Computed values

formula & case & theory & remark & result \\
\hline
(101) surface of α-cristobalite SiO$_{2}$ with 4.9 Si–H bonds per nm² & tetrakis(ethylmethylamido)hafnium adsorbed, 1.63 nm² cell, gas at 10 Pa & transition-state theory on rev-vdW-DF2//r2SCAN+rVV10 & not checked against measurements & log10 of the equilibrium fractional coverage by the intact molecule, ignoring reactions (250 °C) -9.9 \\
amorphous HfO$_{2}$ surface with an OH density of 6.7 nm⁻² & HfCl4 adsorbed on a full inhibitor layer of 1,3-dimethylimidazol-2-ylidene (bound by IMe + H* → C5H9N2*; 0.8 per nm²), 1.19 nm² cell, gas at 10 Pa & transition-state theory on rev-vdW-DF2//r2SCAN+rVV10 & not checked against measurements; one patch of a glass that a learned potential made; with estimated vibrations & log10 of the equilibrium fractional coverage by the intact molecule, ignoring reactions (250 °C) 0.0 \\
bare Ru(0001) & bis(cyclopentadienyl)cobalt adsorbed on a full inhibitor layer of acetylacetone (enol) (bound by Hacac → C5H7O2* + ½ H2; 2.5 per nm²), less one molecule per cell,, 1.57 nm² cell, gas at 10 Pa & transition-state theory on r2SCAN+rVV10 & not checked against measurements; with estimated vibrations & log10 of the equilibrium fractional coverage by the intact molecule, ignoring reactions (250 °C) -2.6 \\
clean Cu(111) & HfCl4 adsorbed on a full inhibitor layer of butylsilane (bound by SiH3(nBu) → SiC4H11* + ½ H2; 6.1 per nm²), 1.48 nm² cell, gas at 10 Pa & transition-state theory on optB88-vdW//r2SCAN+rVV10 & not checked against measurements; with estimated vibrations & log10 of the equilibrium fractional coverage by the intact molecule, ignoring reactions (250 °C) -9.1 \\
clean TiN(100) surface & H2 adsorbed on a full inhibitor layer of thiophene (bound by thiophene → C4H3S* + ½ H2; 3.9 per nm²), 1.78 nm² cell, gas at 10 Pa & transition-state theory on rev-vdW-DF2//r2SCAN+rVV10 & r2SCAN+rVV10 missed its lab check on layers' densities and losses & log10 of the equilibrium fractional coverage by the intact molecule, ignoring reactions (250 °C) -8.7 \\
clean W(110) & (cyclopentadienyl)tris(dimethylamido)zirconium adsorbed on a full inhibitor layer of butanethiol (bound by BuSH → C4H9S* + ½ H2; 6.1 per nm²), less one molecule per cell,, 1.48 nm² cell, gas at 10 Pa & transition-state theory on r2SCAN+rVV10 & not checked against measurements; the reference layer relaxed to a lower form; with estimated vibrations & log10 of the equilibrium fractional coverage by the intact molecule, ignoring reactions (250 °C) -9.8 \\
amorphous WO3 with 4.1 OH per nm² (a model of tungsten's native oxide), carrying the product of Mo(C6H6)2 → Mo(C6H6)* + C6H6 & H2 adsorbed, 1.46 nm² cell, gas at 10 Pa & transition-state theory on rev-vdW-DF2//r2SCAN+rVV10 & not checked against measurements; one patch of a glass that a learned potential made; the precursor's own reaction is doubtful & log10 of the equilibrium fractional coverage by the intact molecule, ignoring reactions (250 °C) -7.9 \\
amorphous Si$_{3}$N$_{4}$ surface with 4.3 NH$_{2}$ nm⁻² and 4.3 NH nm⁻² & dicobalt hexacarbonyl tert-butylacetylene adsorbed, 1.16 nm² cell, gas at 10 Pa & transition-state theory on optB88-vdW//r2SCAN+rVV10 & not checked against measurements; a lower, reacted state exists; one patch of a glass that a learned potential made; the slab has a lower form & log10 of the equilibrium fractional coverage by the intact molecule, ignoring reactions (250 °C) -4.7 \\
(0001) facet of wurtzite-type ZnO bearing 5.6 bridging hydroxyl (OH) groups per square nanometer & MoO2Cl2 adsorbed on a full inhibitor layer of aniline (bound by aniline + OH* → C6H6N* + H2O; 4.9 per nm²), 1.44 nm² cell, gas at 10 Pa & transition-state theory on optB88-vdW//r2SCAN+rVV10 & not checked against measurements; the polar slab has an unscreened field; with estimated vibrations & log10 of the equilibrium fractional coverage by the intact molecule, ignoring reactions (400 °C) -10.0 \\
bare CoSi2(111), ending in a Si-Co-Si trilayer & MoO2Cl2 adsorbed on a full inhibitor layer of butanethiol (bound by BuSH → C4H9S* + H*; 3.6 per nm²), less one molecule per cell,, 1.10 nm² cell, gas at 10 Pa & transition-state theory on rev-vdW-DF2//r2SCAN+rVV10 & not checked against measurements; with estimated vibrations & log10 of the equilibrium fractional coverage by the intact molecule, ignoring reactions (400 °C) -1.0 \\
clean Pt(111) & HfCl4 adsorbed on a full inhibitor layer of butylphosphonic acid (bound by BuPO3H2 → PC4H10O3* + ½ H2; 4.8 per nm²), less one molecule per cell,, 1.67 nm² cell, gas at 10 Pa & transition-state theory on r2SCAN+rVV10 & not checked against measurements; the reference layer relaxed to a lower form; with estimated vibrations & log10 of the equilibrium fractional coverage by the intact molecule, ignoring reactions (250 °C) 0.0 \\
amorphous Ta$_{2}$O$_{5}$ surface with an OH density of 4.7 nm⁻² & MoCl5 adsorbed on a full inhibitor layer of butanethiol (bound by BuSH + OH* → C4H9S* + H2O; 3.1 per nm²), less one molecule per cell,, 1.27 nm² cell, gas at 10 Pa & transition-state theory on optB88-vdW//r2SCAN+rVV10 & not checked against measurements; one patch of a glass that a learned potential made; the slab has a lower form; with estimated vibrations & log10 of the equilibrium fractional coverage by the intact molecule, ignoring reactions (400 °C) -2.2 \\
clean Mo(110) & Mo(CO)6 adsorbed on a full inhibitor layer of N,N-dimethylaniline (bound by PhNMe2 → C8H10N* + ½ H2; 2.0 per nm²), 1.54 nm² cell, gas at 10 Pa & transition-state theory on r2SCAN+rVV10 & not checked against measurements; with estimated vibrations & log10 of the equilibrium fractional coverage by the intact molecule, ignoring reactions (250 °C) -7.4 \\